GFN1-xTB (tight binding) predicts that ordered Al$_{0.5}$Ga$_{1.5}$O$_{3}$ in Cm has a mean atomic volume of 11.1 Å³/atom.
HSE06@PBE gives MgZrO3 in Cm a computed lowest direct band-gap energy E$_{dir}$ of 4.983 eV.
PBEsol gives Al$_{2}$COs$_{6}$ in P4/mmm (keeping the Fe$_{6}$Al$_{2}$C lattice) a density of states N(E) averaged over approximately E$_{F}$ ± 0.2 eV of 0.663 states/eV per atom.
LDA gives ordered Sc$_{0.4}$Ga$_{0.2}$Al$_{0.4}$N in R3m (keeping the In$_{2}$GaAl$_{2}$N$_{5}$ lattice) a hole effective mass (harmonic mean over directions) of 0.725 m₀.
r2SCAN gives ordered W$_{0.5}$Mo$_{0.5}$O$_{3}$ in P4/mmm a formation energy of -2.11 eV/atom.
r2SCAN+D3(BJ) gives zirconium(IV) selenide in P4$_{2}$/nmc a crystallographic density D$_{x}$ of 5.809 g cm⁻³, a mean NN distance of 2.673 Å, a unit-cell parameter a of 4.616 Å, a lattice constant c of 6.687 Å and a minimum Zr–neighbor distance d$_{min}$ of 2.673 Å. Experiment gives ZrSe2 (P-3m1) a density of 5.47 g/cm³.
PBEsol predicts that NNaSn in P6$_{3}$mc has a computed lowest direct band-gap energy E$_{dir}$ of 1.368 eV.
r2SCAN predicts that Cd$_{3}$MnTe$_{4}$ in Pmm2 has a unit-cell parameter a of 4.595 Å, a b lattice parameter of 9.197 Å, a lattice constant c of 6.488 Å, a crystallographic density D$_{x}$ of 5.466 g cm⁻³, a mean NN distance of 2.787 Å and a shortest bond length from Te to its first coordination sphere of 2.741 Å.